compound	space group	system	functional	remark	result
Zr₂Pt₉Sn	P4/mmm, tetragonal	neutral antisite Sn on the Pt sublattice (site 2 of 4), 24-atom simulation cell	r2SCAN+SOC	-	DOS near EF (about ±0.4 eV) 0.500 states/eV per atom
CuGaSTe(010) slab	Cc, monoclinic	thickness t = 4.0 Å	PBEsol	-	conduction band minimum below the vacuum level 3.73 eV
V2AlC MAX phase	P63/mmc	S substituting for C, 1 in 8	LDA	-	DOS near EF (about ±0.4 eV) 0.606 states/eV per atom
CsAgTeS₃(001) slab	P2₁/c, monoclinic	thickness t = 8.2 Å	r2SCAN	doubtful: it includes the strain energy of another functional's geometry	specific surface energy 0.20 J/m^2
In₃Al₂Ga₂P₂As₅	Cm, monoclinic	-	r2SCAN	-	longitudinal sound speed in the polycrystalline material 5.072 km s⁻¹; vt (polycrystal) 2.882 km s⁻¹; Debye temperature (elastic) 329.1 K
Ga₆AlP₅As₂	Cm, monoclinic	neutral vacant As site (site 1 of 2), supercell size: 42 atoms, reference: pure elements	LDA	doubtful: it includes the strain energy of another functional's geometry	ΔEf 3.63 eV
Sc₆FeSe₂(101̄0) slab	P6̄2m, hexagonal	thickness t = 6.3 Å	r2SCAN	-	DOS near EF (about ±0.2 eV) 0.970 states/eV per atom
PbCd5S3Te3	Cm	-	HSE06	-	computed maximum bandgap in the neighbourhood of the Fermi energy 1.707 eV; computed energy of the lowest unoccupied state relative to the highest occupied state 1.707 eV
BaSrCa₂Cu₂N₂	Amm2, orthorhombic	-	CAM-B3LYP	-	alloy formation enthalpy from the Cmcm parent compounds SrCaCuN and BaCaCuN 2.191 meV atom⁻¹
Hf3Zn2	P4/mmm	(110) surface, 4.6 Å film	PBEsol	-	computed energy band gap 0.00 eV
stannite Cu₂CdSnSe₄	I4̄2m, tetragonal	Ni on the Sn site, 1 of 4 replaced	r2SCAN	-	ΔE_sub 1.06 eV
CaMg5As4	P-3m1	(11-20) surface, 8.6 Å film	r2SCAN	-	conduction band minimum below the vacuum level 3.12 eV
Sc₃Pt₂Ag₃	P6̄2m, hexagonal	-	PBEsol	without LO-TO splitting	ω_max(Γ) 264 cm⁻¹
Ge₃Se₂Te(010) slab	P2₁/m, monoclinic	thickness t = 10.1 Å	LDA	-	conduction band minimum below the vacuum level 4.50 eV
LaRhGe	-	(112̄0) surface slab, slab thickness of about 8 Å, indexed in the ordered cell, Ge atoms nearest the surface replaced with Si	r2SCAN	-	work function Φ 3.79 eV
BaPtBi	P6̄m2, hexagonal	K on the Ba site, 1 of 8 replaced	r2SCAN+SOC	-	DOS near EF (about ±0.4 eV) 0.602 states/eV per atom
Hf2GaN	P63/mmc	-	r2SCAN	-	formation energy -1.22 eV/atom
CTa₂	-	(112̄0) surface slab, approximately 8 Å thick	r2SCAN	-	work function Φ 3.56 eV
W₂Co	I4/mcm, tetragonal	-	AM05	doubtful: it includes the strain energy of another functional's geometry	formation energy -0.02 eV/atom
PdAuIn2	Fm-3m	(110) surface, 11.7 Å film	r2SCAN	-	specific surface energy 0.55 J/m^2
Mg₄Ag₃(100) slab	I4/mmm, tetragonal	thickness t = 5.0 Å	r2SCAN	-	work function Φ 3.68 eV
RuAgF₆	P3̄1c, trigonal	O on the F site, x_O = 2.78%	HSE06	doubtful	computed maximum bandgap in the neighbourhood of the Fermi energy 1.875 eV
Zr₂Ti₃Ir	R3̄m, rhombohedral	Hf on the Zr site, 1 of 8 replaced	r2SCAN+D3(BJ)	-	ΔE_sub 0.07 eV
In2Ga5P6As	P1	Sn substituting for In (next to 2 As and 2 P), 1 in 4	PET-OMat-S (machine-learned potential)	-	ΔE_sub 0.55 eV
Cs2NaUCl6	Fm-3m	-	PBEsol	-	compression modulus 19 GPa
CuPAs₂	I4̄2d, tetragonal	-	HSE06	doubtful	computed energy band gap 0.63 eV
MoCrP4	Cm	-	LDA	-	DOS near EF (about ±0.4 eV) 0.342 states/eV per atom
PdZnF₆(112̄0) slab	R3̄, rhombohedral	thickness t = 7.5 Å	HISS	-	conduction band minimum below the vacuum level 8.02 eV
Ti2PtNi2	-	(100) film, about 10 Å thick (on the ordered crystal's own axes), with Fe for the outermost Ni	r2SCAN	doubtful	work function Φ 3.98 eV
Y₂Fe₃Al(101̄0) slab	P6₃/mmc, hexagonal	thickness t = 13.4 Å	r2SCAN	-	work function Φ 2.93 eV
Ca2YAg	P4mm	(110) surface, 10.3 Å film	PBEsol	-	specific surface energy 0.69 J/m^2
wolframite-type NiMoO₄	-	Fe on the Ni site, 1 of 4 replaced	mTASK	not the ground state	net spin magnetic moment per cell 10 Bohr magnetons; highest spin magnetic moment among all atomic sites 4.091 Bohr magnetons